MACE-MPA-0 (machine-learned potential) predicts that Ba2AgSb (space group #225) (-1% biaxial strain in the (110) plane) (remark: without LO-TO splitting) has a maximum zone-center phonon frequency (no LO-TO splitting) of 95 1/cm.
HSE06 predicts that rocksalt AgBr (space group #225) has a calculated E_g^dir of 3.789 eV. Measurements on AgBr (phase not stated) find a smallest direct gap of 4.44 eV (4.2 K, exciton peak plus binding energy, optical absorption).